A neutral Al vacancy in GaAl3O6 [P-1] (Al-rich) was studied in r²SCAN, where its formation energy equals 12.63 eV. Within r²SCAN, a tetragonal Ga<sub>2</sub>SbP(110) slab [I-42d] is found to have a surface energy of 0.68 J/m2. monoclinic Zr<sub>2</sub>Ti<sub>2</sub>Co<sub>2</sub>In<sub>5</sub> intermetallic [P2/m] was studied in r²SCAN, where its shear modulus equals 62 GPa and its Young's modulus equals 153 GPa. Within r²SCAN+rVV10, orthorhombic AgSbSe<sub>3</sub> [Pnma] is found to have a density of 6.05 g/cm³, a cohesive energy of 2.93 eV/atom and a states at Fermi level of 0.109 per eV per atom. trigonal NiSrTeO<sub>6</sub> [P312] was studied in r²SCAN+rVV10, where its volume equals 13.0 Å³/atom. The (112) surface of Ag2SnTe3 [Cc] was studied in r²SCAN+rVV10 (remark: perhaps lowered by a distortion), where its surface energy equals 0.44 J/m2. tetragonal Ba<sub>2</sub>OTe [P4/nmm] was studied in DD-r²SCANH with spin-orbit coupling, where its excess of the least direct gap over the band gap by DD-r2SCANH equals 0.00 eV. trigonal strontium zinc oxide SrZn<sub>4</sub>O<sub>5</sub> [P3m1] was studied in HSE, where its theoretical least direct gap equals 1.58 eV.